Computed values

the study of a defect (r2SCAN, against HSE06's band edges) gives interstitial O in ecandrewsite (zinc metatitanate) a defect formation energy (DFE) with EF at the center of the band gap, under defect-favoring growth conditions of 3.05 eV and an interstitial formation energy at mid-gap (elemental reference) of 1.95 eV.

the study of a defect (r2SCAN, against HSE06's band edges, with one trapped carrier's self-interaction removed) gives P on Mo's site in Al2Mo3O12 in Pbcn a defect formation energy (DFE) with EF at the center of the band gap, under defect-favoring growth conditions of 1.28 eV.